an isolated pair of neutral Ar and Xe atoms (lowest electronic state found, relative to the separate atoms) was studied in scalar-relativistic r²SCAN (remark: this method missed its lab check on noble gases' repulsion below 80 eV), where its interaction energy (2 Å apart) equals 8.904 eV, its interaction energy (2.2 Å apart) equals 4.980 eV, its interaction energy (2.4 Å apart) equals 2.723 eV, its interaction energy (2.6 Å apart) equals 1.451 eV, its interaction energy (2.8 Å apart) equals 0.749 eV and its interaction energy (3 Å apart) equals 0.372 eV.

a pair of neutral H and Sn atoms in vacuum (lowest-energy electronic solution found, vs. two non-interacting atoms) was studied in scalar-relativistic PBE0 (remark: not checked against measurements), where its interaction energy (0.05 Å apart) equals 9349.8 eV, its interaction energy (0.07 Å apart) equals 5837.2 eV, its interaction energy (0.1 Å apart) equals 3391.1 eV, its interaction energy (0.125 Å apart) equals 2343.3 eV, its interaction energy (0.15 Å apart) equals 1706.6 eV and its interaction energy (0.2 Å apart) equals 1014.8 eV.

Within scalar-relativistic ωB97M-V, a pair of neutral Nb and Ba atoms in vacuum (lowest-energy electronic solution found, vs. two non-interacting atoms) (remark: not checked against measurements) is found to have an interaction energy (0.35 Å apart) of 8653.2 eV, an interaction energy (0.4 Å apart) of 5954.6 eV, an interaction energy (0.45 Å apart) of 4286.9 eV, an interaction energy (0.5 Å apart) of 3183.1 eV, an interaction energy (0.6 Å apart) of 1822.2 eV and an interaction energy (0.7 Å apart) of 1058.3 eV.

Within scalar-relativistic LDA, a pair of neutral C and Br atoms in vacuum (lowest-energy electronic solution found, vs. two non-interacting atoms) (remark: not checked against measurements) is found to have an interaction energy (0.125 Å apart) of 9928.0 eV, an interaction energy (0.15 Å apart) of 7150.9 eV, an interaction energy (0.2 Å apart) of 4093.4 eV, an interaction energy (0.25 Å apart) of 2606.2 eV, an interaction energy (0.3 Å apart) of 1783.1 eV and an interaction energy (0.35 Å apart) of 1238.8 eV.

Within scalar-relativistic PBE0, a pair of neutral Cs and W atoms in vacuum (lowest-energy electronic solution found, vs. two non-interacting atoms) (remark: not checked against measurements) is found to have an interaction energy (0.4 Å apart) of 8608.1 eV, an interaction energy (0.45 Å apart) of 5957.4 eV, an interaction energy (0.5 Å apart) of 4269.2 eV, an interaction energy (0.6 Å apart) of 2353.1 eV, an interaction energy (0.7 Å apart) of 1354.8 eV and an interaction energy (0.8 Å apart) of 807.0 eV.

Within scalar-relativistic LDA, a pair of neutral V and W atoms in vacuum (lowest-energy electronic solution found, vs. two non-interacting atoms) (remark: not checked against measurements) is found to have an interaction energy (0.3 Å apart) of 9457.6 eV, an interaction energy (0.35 Å apart) of 6299.3 eV, an interaction energy (0.4 Å apart) of 4286.9 eV, an interaction energy (0.45 Å apart) of 2983.1 eV, an interaction energy (0.5 Å apart) of 2129.9 eV and an interaction energy (0.6 Å apart) of 1153.2 eV.

Within scalar-relativistic LDA, a pair of neutral S and Ar atoms in vacuum (lowest-energy electronic solution found, vs. two non-interacting atoms) (remark: not checked against measurements) is found to have an interaction energy (2.8 Å apart) of -0.054 eV, an interaction energy (3 Å apart) of -0.083 eV and an interaction energy (3.25 Å apart) of -0.077 eV.

Within scalar-relativistic CCSD(T), an isolated pair of neutral F and Mn atoms (lowest electronic state found, relative to the separate atoms) (remark: not checked against measurements) is found to have an interaction energy (0.125 Å apart) of 10964.4 eV, an interaction energy (0.15 Å apart) of 7950.8 eV, an interaction energy (0.2 Å apart) of 4527.2 eV, an interaction energy (0.25 Å apart) of 2805.9 eV, an interaction energy (0.3 Å apart) of 1868.6 eV and an interaction energy (0.35 Å apart) of 1310.4 eV.

Within scalar-relativistic Hartree-Fock, a pair of neutral V and Re atoms in vacuum (lowest-energy electronic solution found, vs. two non-interacting atoms) (remark: not checked against measurements; lacks spin-orbit coupling, which matters here) is found to have an interaction energy (1 Å apart) of 130.7 eV, an interaction energy (1.1 Å apart) of 78.98 eV, an interaction energy (1.2 Å apart) of 48.06 eV, an interaction energy (1.3 Å apart) of 29.67 eV, an interaction energy (1.4 Å apart) of 19.04 eV and an interaction energy (1.5 Å apart) of 12.80 eV.

Within scalar-relativistic PBE0, a pair of neutral K and Cu atoms in vacuum (lowest-energy electronic solution found, vs. two non-interacting atoms) (remark: not checked against measurements) is found to have an interaction energy (1.8 Å apart) of 1.712 eV, an interaction energy (2 Å apart) of 0.205 eV and an interaction energy (2.2 Å apart) of -0.632 eV.

an isolated pair of neutral Li and Ca atoms (lowest electronic state found, relative to the separate atoms) was studied in scalar-relativistic r²SCAN (remark: not checked against measurements), where its interaction energy (2.2 Å apart) equals 0.836 eV, its interaction energy (2.4 Å apart) equals 0.420 eV, its interaction energy (2.6 Å apart) equals 0.137 eV, its interaction energy (2.8 Å apart) equals -0.183 eV and its interaction energy (3 Å apart) equals -0.363 eV.

a pair of neutral Na and Sr atoms in vacuum (lowest-energy electronic solution found, vs. two non-interacting atoms) was studied in scalar-relativistic PBE0 (remark: not checked against measurements), where its interaction energy (1.8 Å apart) equals 6.358 eV, its interaction energy (2 Å apart) equals 3.899 eV, its interaction energy (2.2 Å apart) equals 2.558 eV, its interaction energy (2.4 Å apart) equals 1.724 eV, its interaction energy (2.6 Å apart) equals 1.017 eV and its interaction energy (2.8 Å apart) equals 0.512 eV.

Within scalar-relativistic ωB97M-V, a pair of neutral Mo and Hf atoms in vacuum (lowest-energy electronic solution found, vs. two non-interacting atoms) (remark: not checked against measurements) is found to have an interaction energy (0.8 Å apart) of 592.8 eV, an interaction energy (0.9 Å apart) of 350.6 eV and an interaction energy (1 Å apart) of 209.0 eV.

an isolated pair of neutral Al and Sr atoms (lowest electronic state found, relative to the separate atoms) was studied in scalar-relativistic PBE0 (remark: not checked against measurements), where its interaction energy (0.2 Å apart) equals 9322.5 eV, its interaction energy (0.25 Å apart) equals 5788.6 eV, its interaction energy (0.3 Å apart) equals 3769.7 eV, its interaction energy (0.35 Å apart) equals 2578.9 eV, its interaction energy (0.4 Å apart) equals 1845.3 eV and its interaction energy (0.45 Å apart) equals 1367.6 eV.

a pair of neutral Ne and Au atoms in vacuum (lowest-energy electronic solution found, vs. two non-interacting atoms) was studied in scalar-relativistic ωB97M-V (remark: not checked against measurements), where its interaction energy (2 Å apart) equals 1.371 eV, its interaction energy (2.2 Å apart) equals 0.658 eV, its interaction energy (2.4 Å apart) equals 0.312 eV, its interaction energy (2.6 Å apart) equals 0.142 eV and its interaction energy (2.8 Å apart) equals 0.058 eV.

Within scalar-relativistic r²SCAN, an isolated pair of neutral He and Ru atoms (lowest electronic state found, relative to the separate atoms) (remark: not checked against measurements) is found to have an interaction energy (2.2 Å apart) of 0.278 eV, an interaction energy (2.4 Å apart) of 0.176 eV, an interaction energy (2.6 Å apart) of 0.112 eV, an interaction energy (2.8 Å apart) of 0.071 eV and an interaction energy (3 Å apart) of 0.044 eV.

Within scalar-relativistic r²SCAN, an isolated pair of neutral Zr and Sb atoms (lowest electronic state found, relative to the separate atoms) (remark: not checked against measurements) is found to have an interaction energy (0.35 Å apart) of 8122.0 eV, an interaction energy (0.4 Å apart) of 5575.9 eV, an interaction energy (0.45 Å apart) of 3976.2 eV, an interaction energy (0.5 Å apart) of 2942.2 eV, an interaction energy (0.6 Å apart) of 1704.1 eV and an interaction energy (0.7 Å apart) of 1007.6 eV.

Within scalar-relativistic LDA, a pair of neutral Ar and Se atoms in vacuum (lowest-energy electronic solution found, vs. two non-interacting atoms) (remark: not checked against measurements) is found to have an interaction energy (1.8 Å apart) of 3.064 eV, an interaction energy (2 Å apart) of 1.224 eV, an interaction energy (2.2 Å apart) of 0.636 eV, an interaction energy (2.4 Å apart) of 0.570 eV, an interaction energy (2.6 Å apart) of 0.175 eV and an interaction energy (2.8 Å apart) of 0.002 eV.

Within scalar-relativistic CCSD(T), an isolated pair of neutral P and Ir atoms (lowest electronic state found, relative to the separate atoms) (remark: not checked against measurements; lacks spin-orbit coupling, which matters here) is found to have an interaction energy (1.5 Å apart) of 5.540 eV, an interaction energy (1.6 Å apart) of 0.794 eV, an interaction energy (1.8 Å apart) of -3.540 eV and an interaction energy (2 Å apart) of -4.341 eV.

an isolated pair of neutral Ni and Kr atoms (lowest electronic state found, relative to the separate atoms) was studied in scalar-relativistic CCSD(T) (remark: not checked against measurements), where its interaction energy (0.8 Å apart) equals 298.9 eV, its interaction energy (0.9 Å apart) equals 173.1 eV, its interaction energy (1 Å apart) equals 104.3 eV, its interaction energy (1.1 Å apart) equals 64.74 eV, its interaction energy (1.2 Å apart) equals 40.85 eV and its interaction energy (1.3 Å apart) equals 25.86 eV.

a pair of neutral Na and Tl atoms in vacuum (lowest-energy electronic solution found, vs. two non-interacting atoms) was studied in scalar-relativistic Hartree-Fock (remark: not checked against measurements), where its interaction energy (0.6 Å apart) equals 760.8 eV, its interaction energy (0.7 Å apart) equals 451.9 eV and its interaction energy (0.8 Å apart) equals 283.1 eV.

Within scalar-relativistic r²SCAN, a pair of neutral Kr and Pd atoms in vacuum (lowest-energy electronic solution found, vs. two non-interacting atoms) (remark: not checked against measurements) is found to have an interaction energy (1.3 Å apart) of 47.27 eV, an interaction energy (1.4 Å apart) of 30.26 eV, an interaction energy (1.5 Å apart) of 19.23 eV, an interaction energy (1.6 Å apart) of 12.01 eV, an interaction energy (1.8 Å apart) of 4.285 eV and an interaction energy (2 Å apart) of 1.178 eV.

Within scalar-relativistic Hartree-Fock, a pair of neutral Co and Sr atoms in vacuum (lowest-energy electronic solution found, vs. two non-interacting atoms) (remark: not checked against measurements) is found to have an interaction energy (0.6 Å apart) of 935.0 eV, an interaction energy (0.7 Å apart) of 540.8 eV, an interaction energy (0.8 Å apart) of 304.2 eV, an interaction energy (0.9 Å apart) of 178.0 eV, an interaction energy (1 Å apart) of 108.9 eV and an interaction energy (1.1 Å apart) of 69.29 eV.

a pair of neutral Ge and Hf atoms in vacuum (lowest-energy electronic solution found, vs. two non-interacting atoms) was studied in scalar-relativistic ωB97M-V (remark: not checked against measurements), where its interaction energy (0.8 Å apart) equals 461.4 eV and its interaction energy (0.9 Å apart) equals 280.6 eV.

Within scalar-relativistic MP2, an isolated pair of neutral H and La atoms (lowest electronic state found, relative to the separate atoms) (remark: not checked against measurements; less sure, as one determinant describes the pair poorly) is found to have an interaction energy (0.1 Å apart) of 3817.5 eV and an interaction energy (0.125 Å apart) of 2651.7 eV.

Within scalar-relativistic ωB97M-V, a pair of neutral Ni and Sb atoms in vacuum (lowest-energy electronic solution found, vs. two non-interacting atoms) (remark: not checked against measurements) is found to have an interaction energy (2.2 Å apart) of -1.715 eV.

Within scalar-relativistic r²SCAN, a pair of neutral Ge and Ir atoms in vacuum (lowest-energy electronic solution found, vs. two non-interacting atoms) (remark: not checked against measurements; lacks spin-orbit coupling, which matters here) is found to have an interaction energy (1.6 Å apart) of 6.223 eV, an interaction energy (1.8 Å apart) of -1.493 eV and an interaction energy (2 Å apart) of -4.254 eV.

Within scalar-relativistic CCSD(T), an isolated pair of neutral Ni and Sr atoms (lowest electronic state found, relative to the separate atoms) (remark: not checked against measurements) is found to have an interaction energy (0.35 Å apart) of 4690.9 eV, an interaction energy (0.4 Å apart) of 3261.1 eV, an interaction energy (0.45 Å apart) of 2342.8 eV, an interaction energy (0.5 Å apart) of 1707.2 eV, an interaction energy (0.6 Å apart) of 961.7 eV and an interaction energy (0.7 Å apart) of 540.6 eV.

Within scalar-relativistic LDA, an isolated pair of neutral Ca and Kr atoms (lowest electronic state found, relative to the separate atoms) (remark: not checked against measurements) is found to have an interaction energy (0.25 Å apart) of 7842.6 eV, an interaction energy (0.3 Å apart) of 5122.1 eV, an interaction energy (0.35 Å apart) of 3549.3 eV, an interaction energy (0.4 Å apart) of 2538.4 eV, an interaction energy (0.45 Å apart) of 1791.9 eV and an interaction energy (0.5 Å apart) of 1297.6 eV.

a pair of neutral Ca and Se atoms in vacuum (lowest-energy electronic solution found, vs. two non-interacting atoms) was studied in scalar-relativistic Hartree-Fock (remark: not checked against measurements), where its interaction energy (2 Å apart) equals 1.485 eV and its interaction energy (2.2 Å apart) equals -0.479 eV.

Within scalar-relativistic CCSD(T), a pair of neutral N and Se atoms in vacuum (lowest-energy electronic solution found, vs. two non-interacting atoms) (remark: not checked against measurements) is found to have an interaction energy (0.125 Å apart) of 11205.0 eV, an interaction energy (0.15 Å apart) of 8062.2 eV, an interaction energy (0.2 Å apart) of 4610.9 eV, an interaction energy (0.25 Å apart) of 2937.7 eV, an interaction energy (0.3 Å apart) of 2002.4 eV and an interaction energy (0.35 Å apart) of 1369.2 eV.

an isolated pair of neutral Li and Co atoms (lowest electronic state found, relative to the separate atoms) was studied in scalar-relativistic PBE0 (remark: not checked against measurements), where its interaction energy (0.3 Å apart) equals 706.6 eV, its interaction energy (0.35 Å apart) equals 475.9 eV, its interaction energy (0.4 Å apart) equals 333.0 eV, its interaction energy (0.45 Å apart) equals 241.0 eV, its interaction energy (0.5 Å apart) equals 178.9 eV and its interaction energy (0.6 Å apart) equals 102.8 eV.